ThRh2 in P63/mmc was studied in PET-OMat-S (machine-learned potential) (remark: without LO-TO splitting), where its ω_max(Γ) equals 144 cm⁻¹.
Within GGA-PBE, FeAsS in P21/c, no. 14 (-3% biaxial strain in the (100) plane) (remark: doubtful; without LO-TO splitting) is found to have an ω_max(Γ) of 494 cm⁻¹.
Within PET-MAD-S 1.6 (machine-learned potential), ordered Si1.5Ge0.5C in P3m1, no. 156 (remark: without LO-TO splitting) is found to have an ω_max(Γ) of 801 cm⁻¹.
Mo3Ni in Pm-3m, no. 221 was studied in MACE-MPA-0 (machine-learned potential) (remark: without LO-TO splitting), where its ω_max(Γ) equals 203 cm⁻¹.
Within AM05, HfSi in Cmmm, no. 65 (remark: without LO-TO splitting) is found to have an ω_max(Γ) of 322 cm⁻¹.
A 2D sheet of C (-1.2% biaxial strain in its plane) was studied in SevenNet-0 (machine-learned potential) (remark: without LO-TO splitting), where its ω_max(Γ) equals 1444 cm⁻¹.
Within PET-OMat-S (machine-learned potential), Pb3C2Ge in P3m1 (remark: without LO-TO splitting) is found to have an ω_max(Γ) of 509 cm⁻¹.
ScAlAs2 in P3m1, no. 156 was studied in GGA-PBE (remark: without LO-TO splitting), where its ω_max(Γ) equals 318 cm⁻¹.